Simulation summary

At the rev-vdW-DF2 level, adsorbed AlH$_3$F on Al-terminated Al$_3$Ta(110) (remark: some starts fell apart, so it may be short-lived) shows a q$_{Bader}$(ads) of -1.42 e, a work-function difference between the surface with and without the adsorbate, one adsorbate per 1.4 nm² of 0.24 eV and an upper end of the adsorbate's harmonic vibrational spectrum of 1206 cm⁻¹.